Computed values

Task: estimate the r2SCAN+rVV10//rev-vdW-DF2 result for AlCl3* → AlCl2* + Cl* on the Al-terminated RuAl(100) surface with 1.9 PF3/nm² preadsorbed (simulation cell of 1.07 nm² in the surface plane) (remark: the same calculation in rev-vdW-DF2 missed its lab check on clean surfaces' barriers).
Answer: activation energy (Ea) relative to the adsorbed reactant state 0.60 eV and apparent activation energy relative to the gas-phase reactant -2.05 eV